Computed values

When MnPtGa intermetallic (#194) is calculated with PW91, the N(E) within ~0.4 eV of EF is 0.541 states/eV per atom, the spin polarization near the Fermi level is -26.26 % and the largest on-site spin moment is 3.202 Bohr magnetons.

When a neutral Sn vacancy in NiAs-type PtSn (32-atom supercell) is calculated with GGA-PBEsol, the N(E) within ~0.4 eV of EF is 0.384 states/eV per atom.

We ran GGA-PBE on a neutral Ti vacancy in Ti3Se4 (P63/m) (28-atom cell) and found that its mean outward relaxation of the nearest neighbours around the defect is -0.014 Å and its largest displacement magnitude among host-lattice atoms is 0.084 Å.

When a (311)-cut slab of Au (thickness: approx. 12 Å) is calculated with GGA-PBE, the N(E) within ~0.2 eV of EF is 0.303 states/eV per atom.

When a neutral Hf vacancy in baddeleyite-type HfO2 (in the hafnium-rich limit, using a cell of 24 atoms) is calculated with GGA-PBEsol, the E_f is 17.50 eV.

We ran GGA-PBE on a two-dimensional crystal of tantalum sulfide TaS2 (biaxially strained in-plane by +4%) and found that its E_vac − EF is 6.02 eV.

When In replacing Ga in zinc aluminum gallium selenide ZnAlGaSe4 (#82) (substitution level 1/5) is calculated with DFT-LDA, the theoretical largest energy gap near the Fermi level is 1.682 eV and the theoretical occupied-unoccupied gap is 1.682 eV.

When ordered Mg0.5Zn0.5Cl2 (#12) is calculated with PBE+D3(BJ) (remark: doubtful), the mh* (harmonic average over directions) is 1.335 m0.